Computed values

We ran RPBE on the symmetric (221)[1-10] tilt GB (Σ = 9) in CsCl-type RuAl decorated with C interstitials (with 1.25 solute atoms per square nanometre) (remark: not checked against measurements) and found that its ΔE_seg, most stable site, referenced to the like site in bulk RuAl (negative for binding) is -0.87 eV.